Computed values

r2SCAN+D3 gives amorphous Si20S80 (remark: a learned potential made the glass) a formation energy E_f of -0.364 eV per atom.
r2SCAN gives non-crystalline Si-Ti-O (cation ratio Si:Ti = 90:10) (remark: a learned potential made the glass) a formation energy E_f of -2.937 eV per atom.
r2SCAN gives a-Si23.8Al16.2O36N24 (remark: a learned potential made the glass) a formation energy E_f of -2.166 eV per atom.
r2SCAN+D3 gives amorphous Ge40Ga15S45 (remark: a learned potential made the glass) a formation energy E_f of -0.277 eV per atom.
r2SCAN+D3 gives amorphous Ge13Si7S80 (remark: a learned potential made the glass) a formation energy E_f of -0.228 eV per atom.
r2SCAN predicts that amorphous strontium aluminum yttrium silicon oxide (Sr0.45Al0.405Y0.08Si0.065O1.308) (remark: a learned potential made the glass) has a formation energy E_f of -3.214 eV per atom.
r2SCAN+D3 gives a-Se-As-Ge-Si (24 at.% As, 11.5 at.% Ge and 10 at.% Si, balance Se) (remark: a learned potential made the glass) a formation energy E_f of -0.162 eV per atom.
r2SCAN+D3 predicts that a-S-Ge-As-Ga (34 at.% Ge, 19 at.% As and 7 at.% Ga, balance S) (remark: a learned potential made the glass) has a formation energy E_f of -0.178 eV per atom.
r2SCAN predicts that amorphous Si80La20 oxynitride with 16% N (remark: a learned potential made the glass) has a formation energy E_f of -2.733 eV per atom.
r2SCAN+D3 predicts that a-As2SbSe2 (remark: a learned potential made the glass) has a formation energy E_f of -0.0286 eV per atom.
r2SCAN+D3 gives amorphous Ge35Ga15S50 (remark: a learned potential made the glass) a formation energy E_f of -0.331 eV per atom.
r2SCAN+D3 predicts that amorphous As27Ge18Ga11Te36.1Se7.9 (remark: a learned potential made the glass) has a formation energy E_f of -0.0397 eV per atom.